According to LAK on r2SCAN geometries, a Zn atom (neighbours O at 1.96, 1.98, 1.99 and 2.07 Å; nearest metal In at 2.98 Å; 2.23 Å from the defect) at an O vacancy (charge +1; the missing O was bonded to 1 Ga and 3 Zn; nearest metals Ga at 1.8 Å, Zn at 2.1 Å, Zn at 2.2 Å, Zn at 2.2 Å and In at 2.9 Å) in amorphous InGaZnO_x (In/Ga/Zn molar ratio 1/1/2) (remark: not checked against measurements; a learned potential made the glass; it may ionize in a larger cell; the isotropic part lacks core polarization; this form is never the stable one in HSE06) has an a_iso(⁶⁷Zn) of 15.2 MHz, a smallest-magnitude principal value of the ⁶⁷Zn hyperfine tensor of 12.3 MHz, a ⁶⁷Zn hyperfine coupling Ayy (intermediate-magnitude principal value) of 14.2 MHz and a largest-magnitude principal component of the zinc-67 hyperfine interaction of 19.1 MHz.
According to LAK on r2SCAN geometries, a Zn atom (neighbours O at 1.93, 1.94, 2.03 and 2.19 Å; nearest metal Ga at 2.87 Å; 2.46 Å from the defect) at an O vacancy (charge +1; the missing O was bonded to 1 In and 3 Zn; nearest metals In at 1.8 Å, Zn at 2.2 Å, Zn at 2.4 Å, Zn at 2.5 Å and Ga at 3.5 Å) in amorphous InGaZnO4 (cooled at 270 K/ps) (remark: not checked against measurements; a learned potential made the glass; it may ionize in a larger cell; the isotropic part lacks core polarization; this form is never the stable one in HSE06) has an a_iso(⁶⁷Zn) of 16.1 MHz, a smallest-magnitude principal value of the ⁶⁷Zn hyperfine tensor of 12.3 MHz, a ⁶⁷Zn hyperfine coupling Ayy (intermediate-magnitude principal value) of 14.1 MHz and a largest-magnitude principal component of the zinc-67 hyperfine interaction of 21.9 MHz.
At the DFT-r2SCAN level, a Zn atom (neighbours O at 1.90, 1.93, 1.99 and 2.00 Å; nearest metal Zn at 2.74 Å; 4.1 Å from the defect) at an O vacancy holding one H (charge 0; as H on metal; the missing O was bonded to 1 Ga and 3 Zn; nearest metals Ga at 1.7 Å, Zn at 2.0 Å, Zn at 2.0 Å, Zn at 2.2 Å and Zn at 3.1 Å) in a-Ga-Zn-O (cation ratio Ga:Zn = 1:5) (remark: not checked against measurements; a learned potential made the glass; the isotropic part lacks core polarization; this form is never the stable one in HSE06) shows an a_iso(⁶⁷Zn) of 11.9 MHz, a smallest-magnitude principal value of the ⁶⁷Zn hyperfine tensor of 11.0 MHz, a ⁶⁷Zn hyperfine coupling Ayy (intermediate-magnitude principal value) of 11.3 MHz and a largest-magnitude principal component of the zinc-67 hyperfine interaction of 13.2 MHz.
At the LAK on r2SCAN geometries level, a Zn atom (neighbours O at 1.90, 1.92 and 2.01 Å; nearest metal Ga at 2.83 Å; 2.14 Å from the defect) at an O vacancy (charge +1; the missing O was bonded to 1 Ga and 3 Zn; nearest metals Ga at 1.8 Å, Zn at 1.9 Å, Zn at 2.1 Å, Zn at 2.6 Å and Zn at 3.3 Å) in amorphous InGaZnO_x (In/Ga/Zn molar ratio 1/3/6) (remark: not checked against measurements; a learned potential made the glass; the isotropic part lacks core polarization; this form is never the stable one in HSE06) shows an a_iso(⁶⁷Zn) of 17.2 MHz, a smallest-magnitude principal value of the ⁶⁷Zn hyperfine tensor of 9.9 MHz, a ⁶⁷Zn hyperfine coupling Ayy (intermediate-magnitude principal value) of 13.7 MHz and a largest-magnitude principal component of the zinc-67 hyperfine interaction of 27.9 MHz.